gas-phase protolysis Cu(dmap)2 + (CH3)2NNH2 → Cu(CH3N(CH3)NH)(dmap) + Hdmap, Hdmap: 1-dimethylamino-2-propanol, dmap: 1-dimethylamino-2-propoxide
functional: ωB97X-D3(BJ)
length of the first reactant's copper–oxygen bond undergoing reaction: 1.88 angstrom
MBO(Cu–O) for the reacting bond in the first reactant: 1.17
atomic charge of Cu in the first reactant from Hirshfeld population analysis: 0.57 e
bond distance d(H–N) (reactant 2, reacting bond): 1.01 angstrom
MBO of the reacting H–N bond in reactant 2: 0.99